A surface Ir atom (bonded to H and 9 Ir, and to Si of the adsorbate; 1.1 Å below the adsorbate-free surface's top heavy atom; one of 2 alike) beside reacted SiH3(NiPr2) (split into C6H14NSi (on Ir and O), 2 × H (on Ir) and OH (with O from the slab, with no bond to the surface)) on Ir(111) with a quarter monolayer of O adsorbed at fcc hollows in a (2×2) pattern (0.98 nm⁻² coverage) was studied in r2SCAN+rVV10 (remark: other products may be lower), where its length of the Ir–H bond equals 1.60 angstrom, its Ir-Ir bond length (min) equals 2.72 angstrom, its max. Ir-Ir bond distance equals 2.83 angstrom and its Ir–Si bond length to the adsorbate equals 2.41 angstrom.